AlB2-type lutetium diboride by PBE+rVV10L -> electronic DOS in a window of about ±0.2 eV centered on the Fermi energy 0.287 states/eV per atom, average Fermi velocity 6.894 10⁵ m/s
Au₃Ag₃Sn₂ (Pmm2, #25), at 10 GPa by DFT (PBEsol) -> electronic DOS in a window of about ±0.2 eV centered on the Fermi energy 0.304 states/eV per atom